First-principles data

When BeCd7SeTe7 (space group No. 160) is calculated with SevenNet-0 (machine-learned potential), the shear modulus (Hill average) is 9.45 GPa, the Young's modulus (Hill average) is 26.04 GPa, the elastic constant C11 is 45.70 GPa, the elastic constant C12 is 27.49 GPa, the elastic constant C13 is 27.95 GPa and the elastic constant C33 is 63.61 GPa.

We ran PET-OMat-S (machine-learned potential) on CoCuSn4 (space group No. 97) and found that its shear modulus (Hill average) is 34.32 GPa, its Young's modulus (Hill average) is 88.33 GPa, its elastic constant C11 is 121.7 GPa, its elastic constant C12 is 32.87 GPa, its elastic constant C13 is 45.92 GPa and its elastic constant C33 is 130.8 GPa.

We ran DFT (PBEsol) on CsF5FrMn (space group No. 47) (lattice parameters set to FrRbMnF5 values) and found that its shear modulus (Hill average) is 14.51 GPa, its Young's modulus (Hill average) is 37.49 GPa, its largest spin moment on one atom is 3.273 μB, its Poisson's ratio (Hill average) is 0.292, its longitudinal speed of sound in a polycrystal is 3.101 km/s and its transverse speed of sound in a polycrystal is 1.681 km/s.

When NiS4V2 (space group No. 12) (lattice parameters set to NiAl2S4 values) is calculated with MACE-MPA-0 (machine-learned potential), the shear modulus (Hill average) is 24.44 GPa, the Young's modulus (Hill average) is 59.21 GPa, the Poisson's ratio (Hill average) is 0.211, the longitudinal speed of sound in a polycrystal is 4.036 km/s, the transverse speed of sound in a polycrystal is 2.442 km/s and the elastic Debye temperature is 314.3 K.